First-principles data

formula, symmetry, system, method, remark, result
orthorhombic Zr5Si2As, Fmmm, "neutral N at an interstitial site, 32-atom host supercell", r²SCAN, -, N(E) within ~0.4 eV of EF 0.670 states/eV per atom
tetragonal Zn2Ni3W, P4/mmm, "(110) slab, t_film = 11.3 Å", GGA-PBEsol, -, N(E) within ~0.2 eV of EF 0.588 states/eV per atom
NaAgGa2S4, I-4, "neutral S-on-Ag antisite, 32-atom cell", r²SCAN, -, net μ_spin per cell 0.999 μ_B; largest on-site spin moment 0.397 μ_B
monoclinic Co3Fe5B8, Pm, "neutral vacancy on the B sublattice (site 6 of 8), 32-atom host supercell", r²SCAN, -, greatest distance moved by any host atom 0.069 angstrom
orthorhombic Pt8Ba4AsP3, C222, -, GGA-PBEsol, -, N(E) within ~0.4 eV of EF 0.388 states/eV per atom; ΔH_mix relative to BaPt2P (I41/amd) and BaPt2As (I41/amd) -4.417 meV/atom
tetragonal TaGaO4, I4_1md, -, HSE, -, a-axis length 6.559 angstrom; lattice constant c 6.046 angstrom
tetragonal HfGeO4, I4_1/a, "Ru atom occupying a Hf lattice site, 25% Ru substitution", r²SCAN, doubtful, computed largest energy gap near the Fermi level 0.765 eV
monoclinic WSr2O5, C2, -, r²SCAN, -, mean nearest-neighbour (NN) distance of strontium for a coordination number of 5 2.490 angstrom